{"formula": "Cs2PdSe8", "sg": "I41/acd, tetragonal", "xc": "revPBE+D3", "calculated energy band gap [eV]": 1.2}